First-principles data

formula & space group & method & remark & result & measured \\
\hline
CoRh & P4/nmm & DFT-PBEsol & - & largest atomic magnetic moment 1.69 Bohr magnetons; magnetic polarization J 0.00 T; Fermi-level spin polarization magnitude 0.0 %; lowest energy among non-FM spin configurations, referenced to FM -12 meV per magnetic atom & - \\
Ti4Be4Al & Immm & DFT-r2SCAN & - & largest atomic magnetic moment 0.40 Bohr magnetons; magnetic polarization J 0.13 T; Fermi-level spin polarization magnitude 8 %; lowest energy among non-FM spin configurations, referenced to FM 0.1 meV per magnetic atom & - \\
CrV$_2$O$_6$ & Pc, monoclinic & DFT-r2SCAN & - & largest atomic magnetic moment 2.27 Bohr magnetons; magnetic polarization J 0.52 T; lowest energy among non-FM spin configurations, referenced to FM 4 meV per magnetic atom & - \\
CaNb$_4$Fe$_8$ & P6/mmm, hexagonal & DFT-r2SCAN & - & largest atomic magnetic moment 2.86 Bohr magnetons; magnetic polarization J 0.00 T; Fermi-level spin polarization magnitude 0.0 %; lowest energy among non-FM spin configurations, referenced to FM -13.5 meV per magnetic atom & - \\
GdRhSnH$_2$ & P6$_3$/mmc, hexagonal & DFT-r2SCAN & - & largest atomic magnetic moment 7.02 Bohr magnetons; magnetic polarization J 1.20 T; Fermi-level spin polarization magnitude 15 %; lowest energy among non-FM spin configurations, referenced to FM 14 meV per magnetic atom & - \\
Ba$_3$CoO$_3$I$_2$ & P$\bar{6}$m2, hexagonal & r²SCAN+U & the magnetic order is undecided & largest atomic magnetic moment 2.60 Bohr magnetons; magnetic polarization J 0.14 T; lowest energy among non-FM spin configurations, referenced to FM 0.0 meV per magnetic atom & - \\
LiV$_2$O$_4$ & Imma, orthorhombic & r²SCAN+U & - & largest atomic magnetic moment 1.38 Bohr magnetons; magnetic polarization J 0.50 T & - \\
CoNi$_4$As$_2$ & Pnnm, orthorhombic & DFT-r2SCAN & - & largest atomic magnetic moment 1.87 Bohr magnetons; magnetic polarization J 0.00 T; Fermi-level spin polarization magnitude 0.0 %; lowest energy among non-FM spin configurations, referenced to FM -18 meV per magnetic atom & - \\
Gd$_2$Ir$_6$Be$_{11}$ & R$\bar{3}$m, rhombohedral & DFT-r2SCAN & - & largest atomic magnetic moment 7.00 Bohr magnetons; magnetic polarization J 0.71 T; Fermi-level spin polarization magnitude 20 %; lowest energy among non-FM spin configurations, referenced to FM 3 meV per magnetic atom & - \\
BaFeGe$_2$O$_6$ & I4/mmm, tetragonal & DFT-r2SCAN & - & largest atomic magnetic moment 3.40 Bohr magnetons; magnetic polarization J 0.00 T; lowest energy among non-FM spin configurations, referenced to FM -24 meV per magnetic atom & - \\
Gd$_4$As$_3$Te & Pm$\bar{3}$m, cubic & DFT-r2SCAN & - & largest atomic magnetic moment 7.05 Bohr magnetons; magnetic polarization J 0.00 T; Fermi-level spin polarization magnitude 0.0 %; lowest energy among non-FM spin configurations, referenced to FM -15 meV per magnetic atom & - \\
MnZrF6 & P63/mmc & DFT-r2SCAN & - & largest atomic magnetic moment 4.25 Bohr magnetons; magnetic polarization J 0.00 T; lowest energy among non-FM spin configurations, referenced to FM -1 meV per magnetic atom & - \\
K$_3$Fe$_2$F$_8$ & I4/mmm, tetragonal & DFT-r2SCAN & - & largest atomic magnetic moment 3.66 Bohr magnetons; magnetic polarization J 0.00 T; lowest energy among non-FM spin configurations, referenced to FM -1 meV per magnetic atom & - \\
Sc$_2$Co & I4/mcm, tetragonal & DFT-r2SCAN & - & largest atomic magnetic moment 0.87 Bohr magnetons; magnetic polarization J 0.00 T; Fermi-level spin polarization magnitude 0.0 %; lowest energy among non-FM spin configurations, referenced to FM -17 meV per magnetic atom & - \\
VNiSb$_2$ & Pmma, orthorhombic & DFT-r2SCAN & - & largest atomic magnetic moment 2.08 Bohr magnetons; magnetic polarization J 0.00 T; Fermi-level spin polarization magnitude 0.0 %; lowest energy among non-FM spin configurations, referenced to FM -275 meV per magnetic atom & - \\
NiPd$_3$Zn & Cmmm, orthorhombic & DFT-r2SCAN & the magnetic order is undecided & largest atomic magnetic moment 1.02 Bohr magnetons; magnetic polarization J 0.23 T; Fermi-level spin polarization magnitude 37 %; lowest energy among non-FM spin configurations, referenced to FM 4 meV per magnetic atom & - \\
LiGd$_2$MnO$_6$ & P2$_1$/c, monoclinic & DFT-PBE & - & largest atomic magnetic moment 6.79 Bohr magnetons; magnetic polarization J 1.68 T; Fermi-level spin polarization magnitude 100 %; lowest energy among non-FM spin configurations, referenced to FM 8 meV per magnetic atom & - \\
Mn$_3$Fe$_2$Si$_3$ & P6$_3$/mcm, hexagonal & DFT-PBE & - & largest atomic magnetic moment 2.07 Bohr magnetons; magnetic polarization J 0.00 T; Fermi-level spin polarization magnitude 0.0 %; lowest energy among non-FM spin configurations, referenced to FM -8 meV per magnetic atom & - \\
FeThRuO$_6$ & P2$_1$/m, monoclinic & r²SCAN+U & - & largest atomic magnetic moment 3.70 Bohr magnetons; magnetic polarization J 0.00 T; lowest energy among non-FM spin configurations, referenced to FM -8.8 meV per magnetic atom & - \\
LaMn$_2$CAs & Cmcm, orthorhombic & DFT-r2SCAN & - & largest atomic magnetic moment 3.04 Bohr magnetons; magnetic polarization J 0.00 T; Fermi-level spin polarization magnitude 0.0 %; lowest energy among non-FM spin configurations, referenced to FM -370 meV per magnetic atom & - \\
Li11N4 & P-6m2 & DFT-r2SCAN & - & largest atomic magnetic moment 0.35 Bohr magnetons; magnetic polarization J 0.07 T; Fermi-level spin polarization magnitude 100 %; lowest energy among non-FM spin configurations, referenced to FM 6 meV per magnetic atom & - \\
iron(III) tellurite & P6$_3$/m, hexagonal & r²SCAN+U & - & largest atomic magnetic moment 3.95 Bohr magnetons; magnetic polarization J 0.00 T; lowest energy among non-FM spin configurations, referenced to FM -13 meV per magnetic atom & Fe2(TeO3)3 (phase not stated): ordered moment 4.6 μB (for Fe, helical structure, plane normal along c, neutron diffraction) \\
MgMnV$_4$O$_6$ & P3m1, trigonal & r²SCAN+U & - & largest atomic magnetic moment 4.19 Bohr magnetons; magnetic polarization J 0.00 T; lowest energy among non-FM spin configurations, referenced to FM -239 meV per magnetic atom & - \\
V3Mn2 & P4/nmm & DFT-r2SCAN & - & largest atomic magnetic moment 3.14 Bohr magnetons; magnetic polarization J 0.00 T; Fermi-level spin polarization magnitude 0.0 % & - \\
osmium oxide pentafluoride & Pnma, orthorhombic & r²SCAN+rVV10 & the magnetic order is undecided & largest atomic magnetic moment 0.36 Bohr magnetons; magnetic polarization J 0.13 T; lowest energy among non-FM spin configurations, referenced to FM 0.0 meV per magnetic atom & - \\
Zr$_2$FeP$_2$ & P6$_3$mc, hexagonal & r²SCAN+rVV10 & - & largest atomic magnetic moment 1.36 Bohr magnetons; magnetic polarization J 0.00 T; Fermi-level spin polarization magnitude 0.0 %; lowest energy among non-FM spin configurations, referenced to FM -26 meV per magnetic atom & - \\
Ra$_2$FePdO$_6$ & C2/m, monoclinic & r²SCAN+U & - & largest atomic magnetic moment 3.28 Bohr magnetons; magnetic polarization J 0.00 T; lowest energy among non-FM spin configurations, referenced to FM -3 meV per magnetic atom & - \\
MnUOTe & P4/nmm, tetragonal & r²SCAN+rVV10 & - & largest atomic magnetic moment 3.66 Bohr magnetons; magnetic polarization J 0.16 T; Fermi-level spin polarization magnitude 100 %; lowest energy among non-FM spin configurations, referenced to FM -222 meV per magnetic atom & - \\
CsFeOSe & C2/m & DFT-r2SCAN & - & largest atomic magnetic moment 3.31 Bohr magnetons; magnetic polarization J 0.00 T; lowest energy among non-FM spin configurations, referenced to FM -452 meV per magnetic atom & - \\
Ca$_2$Co$_3$Fe$_2$O$_{10}$ & P1, triclinic & PBE+U & the magnetic order is undecided & largest atomic magnetic moment 3.83 Bohr magnetons; magnetic polarization J 0.00 T; lowest energy among non-FM spin configurations, referenced to FM -186 meV per magnetic atom & - \\
Mn$_2$O(PO$_4$) & C2/c, monoclinic & r²SCAN+rVV10 & - & largest atomic magnetic moment 4.12 Bohr magnetons; magnetic polarization J 0.00 T; lowest energy among non-FM spin configurations, referenced to FM -57 meV per magnetic atom & - \\
MnFeRe2O8 & Cm & r²SCAN+U & - & largest atomic magnetic moment 3.99 Bohr magnetons; magnetic polarization J 0.00 T; lowest energy among non-FM spin configurations, referenced to FM -63 meV per magnetic atom & - \\